crystal & space group & case & method & formation energy [eV per atom] \\
\hline
SrSc₂Te₄ & Pnma, no. 62 & - & r2SCAN & -1.61 \\
wurtzite-derived orthorhombic ZnSnN₂ & Pna2₁, no. 33 & - & r2SCAN & -0.09 \\
Pb2TeSe & R-3m & - & r2SCAN+rVV10 & -0.57 \\
WSi & P213 & - & r2SCAN & -0.16 \\
BaSiS₃ & P2₁/c, no. 14 & - & r2SCAN+rVV10 & -1.58 \\
In₂Al₄O₉ & P-3c1, no. 165 & - & r2SCAN & -2.74 \\
Rh₃Si₄ & Pnma, no. 62 & - & r2SCAN & -0.74 \\
CaPt4Ga2 & P42/mnm & - & r2SCAN & -0.83 \\
BaMg5Tl2 & Immm & - & r2SCAN & -0.21 \\
Mo₂AsP₃ & Cm, no. 8 & - & r2SCAN & -0.48 \\
Mn₅Co₆Ga & Cmmm, no. 65 & - & r2SCAN & -0.15 \\
NaSnSe₂ & P-1, no. 2 & spin-unpolarized & r2SCAN & -0.78 \\